Computed values

According to DFT-PBEsol, LuN (Fm$\bar{3}$m, cubic) has a density of states within about 0.2 eV of the Fermi level of 0.045 states/eV per atom.
At the DFT-r2SCAN level, AgCu$_4$NiSn$_2$ (Pm, monoclinic) (+1.6% biaxial strain in the (010) plane) shows a density of states within about 0.2 eV of the Fermi level of 0.330 states/eV per atom, an energy relative to the unstrained cell of 2.982 meV/atom and a mean in-plane stress, positive in tension of 2.249 GPa.
According to WC, fluorite-type PtGa$_2$ (on the lattice of AuGa2) has a density of states within about 0.2 eV of the Fermi level of 0.463 states/eV per atom and a mean Fermi velocity of 8.853 10⁵ m/s.
According to DFT-PBEsol, BiPb (R$\bar{3}$m, rhombohedral) (remark: doubtful) has a density of states within about 0.2 eV of the Fermi level of 0.676 states/eV per atom.
According to DFT-PBEsol, Zr$_2$VRu$_3$Si$_3$ (Amm2, orthorhombic) (+4.5% uniaxial strain along [001], other dimensions held) has a density of states within about 0.2 eV of the Fermi level of 0.657 states/eV per atom, a spin polarisation near the Fermi level of 13.01 %, an energy relative to the unstrained cell of 30.45 meV/atom and a uniaxial stress, positive in tension of 14.00 GPa.
According to revPBE, Sr2HfNbO6 (P4/mmm) (at 5 GPa) has a density of states within about 0.2 eV of the Fermi level of 0.222 states/eV per atom.
At the r2SCAN+rVV10 level, Hf3Nb3C4 (P3m1) shows a density of states within about 0.2 eV of the Fermi level of 0.590 states/eV per atom.
At the SCAN level, rhombohedral Sb (R-3m) (-1.2% uniaxial strain along [0001]) (remark: doubtful: the k-mesh, or the interpolation on it, may be too coarse) shows a density of states within about 0.2 eV of the Fermi level of 0.087 states/eV per atom.
According to DFT (LDA), FeCo$_2$Ni (P4/mmm, tetragonal) (+2% uniaxial strain along [100], other dimensions held) (remark: doubtful) has a density of states within about 0.2 eV of the Fermi level of 1.055 states/eV per atom.
According to DFT-PBEsol, Zr$_2$Si (I4/mcm, tetragonal) has a density of states within about 0.2 eV of the Fermi level of 0.505 states/eV per atom, a Drude plasma energy (mean over directions) of 3.524 eV, a Drude plasma energy (in the basal plane) of 2.862 eV, a Drude plasma energy (along c) of 4.568 eV, a resistivity times mean free path, ρλ (mean over directions) of 18.93 10⁻¹⁶ Ω m² and a resistivity times mean free path, ρλ (in the basal plane) of 25.91 10⁻¹⁶ Ω m².
According to DFT-PBEsol, hcp Ag (P6$_3$/mmc, hexagonal) has a density of states within about 0.2 eV of the Fermi level of 0.290 states/eV per atom, a shear modulus (Hill average) of 35.43 GPa, a Young's modulus (Hill average) of 96.53 GPa, an elastic constant C11 of 165.0 GPa, an elastic constant C12 of 101.2 GPa and an elastic constant C13 of 80.61 GPa. As measured, Ag (Fm-3m) has a shear modulus of 27 GPa (isotropic). As measured, Ag (fcc, Fm-3m) has a Young's modulus of 76 GPa.
According to DFT-PBEsol, TiMoCSn (Pmm2, orthorhombic) (at 1.5 GPa) has a density of states within about 0.2 eV of the Fermi level of 1.066 states/eV per atom.
According to DFT-r2SCAN, 3C-BaRuO$_3$ (at 6 GPa) has a density of states within about 0.2 eV of the Fermi level of 0.252 states/eV per atom, a spin polarisation near the Fermi level of -52.89 % and a largest spin moment on one atom of 1.202 μB.
At the DFT-PBE level, C49-TiSi$_2$ (remark: doubtful: the average over energy may be far from the value at the Fermi level itself, and can even change the other way) shows a density of states within about 0.2 eV of the Fermi level of 0.263 states/eV per atom.
According to DFT-PBE, TiVO4 (Cmmm) (+4.5% uniaxial strain along [001], other dimensions held) has a density of states within about 0.2 eV of the Fermi level of 0.651 states/eV per atom, a spin polarisation near the Fermi level of 99.99 %, a largest spin moment on one atom of 1.000 μB, an energy relative to the unstrained cell of 26.39 meV/atom and a uniaxial stress, positive in tension of 16.14 GPa.
According to DFT (LDA), CuI2 (P4/mmm) (remark: doubtful) has a density of states within about 0.2 eV of the Fermi level of 0.600 states/eV per atom.